DFT results

With r2SCAN, we obtain for an O atom (bonded to 4 Zn; 2.83 Å from the defect) at interstitial H (charge -1; as H on metal; nearest metals Zn at 1.7 Å, Zn at 1.7 Å, Zn at 2.6 Å, Zn at 2.8 Å and Zn at 3.3 Å) in amorphous InGaZnO4 (remark: such values missed their lab check; a learned potential made the glass; usually not the lowest form at this charge; includes a lasting rearrangement of the glass) a ¹⁷O quadrupole coupling constant (C_Q) of 2.89 MHz and a quadrupolar asymmetry of 0.56.